When the ligand transfer F* + Si(CH3)4 → CH3* + SiF(CH3)3, which hands CH3 to a top Al atom (originally bonded to 5 F) on (112̄0) face of alpha-AlF₃ (in-plane supercell area: 1.39 nm2) is calculated with rev-vdW-DF2//r2SCAN+rVV10 (remark: not checked against measurements), the energy of the most strongly bound state found (relative to the separated reactants) is -1.12 eV and the reaction energy (from the most strongly bound state found to the separated products) is 1.29 eV.